r2SCAN run on CoNi3Ge2Si2 [Pm], on the lattice of CoPt3Ge2Si2 finished: density of electronic states g(E) within roughly 0.2 eV on either side of the Fermi level = 0.387 states/eV per atom
LDA run on tetragonal Pb2SnSe2Te [I4/mmm, tetragonal] finished: cell volume per atom = 28.5 Å³/atom